PET-MAD-S 1.6+D3(BJ) (machine-learned potential) gives MgCa₃F₈ (space group Cmmm, orthorhombic) (-3% equibiaxial strain in (010)) an energy relative to the unstrained cell of 15.09 meV/atom and a mean in-plane stress, positive in tension of -6.742 GPa.

r2SCAN predicts that PbSi₅N₈ (space group Pm, monoclinic) has a calculated smallest direct gap of 2.126 eV.

PBEsol predicts that ordered NaTa₀.₅Nb₀.₅O₃ (space group C2, monoclinic) (remark: doubtful: it includes the strain energy of another functional's geometry) has a formation energy of -2.67 eV/atom.

GW (G0W0 from PBE) predicts that Al₂InScO₆ (space group P3̄m1, trigonal) (at a pressure of 9 GPa) has a calculated smallest direct gap of 5.317 eV.

PET-OMat-S (machine-learned potential) predicts that Ga₃Al₂As₄Bi (space group R3m, rhombohedral) has a volume of 25.5 Å³/atom.

PBEsol gives ordered Cd₀.₇₅Zn₀.₂₅O (space group Pm3̄m, cubic) (remark: doubtful) a density of states within about 0.2 eV of the Fermi level of 0.051 states/eV per atom.

MACE-MPA-0 (machine-learned potential) gives Pb2HfTiO6 (space group Amm2) a formation energy of -2.59 eV/atom.

optB88-vdW predicts that ScLa (space group P4/mmm, tetragonal) (+1% equibiaxial strain in (001)) (remark: without LO-TO splitting) has a highest zone-center phonon of 151 cm-1.

GW (G0W0 from LDA) gives lonsdaleite (C) a calculated smallest direct gap of 6.698 eV. As measured, C (diamond, Fd-3m) has a smallest direct gap of 7.3 eV (298 K).

LDA predicts that PtNi3 (space group Pmmm) has a magnetic moment of 0.53 μB/atom. Experimentally, Ni0.75Pt0.25 (alloy) has a saturation moment per atom of 0.44 μB.

PBE gives Al₃PAs₂ (space group Imm2, orthorhombic) a volume of 22.6 Å³/atom.

LDA predicts that Cr₂AlCuS₆ (space group R3, rhombohedral) has a magnetic moment of 0.42 μB/atom.